{"compound": "gaseous SiHMeCl2", "system": "name: dichloro(methyl)silane", "method": "G0W0@ωB97X-D3(BJ)//ωB97X-D3(BJ)", "remark": "not checked against measurements", "IE of occupied level 8, numbered from the top with degenerate levels merged [eV]": 23.3, "IE of occupied level 9, numbered from the top with degenerate levels merged [eV]": 25.2, "IE of occupied level 10, numbered from the top with degenerate levels merged [eV]": 25.9}
{"compound": "gaseous AlCl(PH3)", "system": "name: chloro(phosphine)aluminium", "method": "G0W0@ωB97X-D3(BJ)//ωB97X-D3(BJ)", "remark": "not checked against measurements", "IE of occupied level 8, numbered from the top with degenerate levels merged [eV]": 21.4, "IE of occupied level 9, numbered from the top with degenerate levels merged [eV]": 24.1}